Computed values

| crystal | space group | method | remark | enthalpy of formation [eV/atom] |
|---|---|---|---|---|
| Ba2ZnCuAl6 intermetallic | R-3m | r2SCAN+rVV10+SOC | - | -0.12 |
| MnBi2O6 | P-31m | PBEsol | not the ground state | -1.03 |
| Cu2AgB (copper silver boride) | R3m | r2SCAN+SOC | doubtful: it includes the strain energy of another functional's geometry | 0.44 |
| TiWInC (titanium tungsten indium carbide) | P6_3mc | PET-OMat-S (machine-learned potential) | - | -0.36 |
| TaAg2Cu3 intermetallic | P4mm | SCAN | doubtful: it includes the strain energy of another functional's geometry | 0.14 |
| ordered HfTe0.5Se1.5 | Cm | HSE06+D3(BJ) | doubtful: it includes the strain energy of another functional's geometry | -1.37 |
| Pb2Ge2SeSTe2 | Pm | BLYP | - | -0.33 |
| RhSbSe | P2_13 | PBEsol | - | -0.59 |
| Zn2CdS2Te | Imm2 | r2SCAN | - | -0.75 |
| LiBaAs (lithium barium arsenide) | P-6m2 | PET-OMAD-S (machine-learned potential) | - | -0.95 |
| Zr2NiSi2 | Immm | MACE-MPA-0 (machine-learned potential) | - | -0.90 |
| VCrNi10 intermetallic | C2/m | PBEsol | - | -0.09 |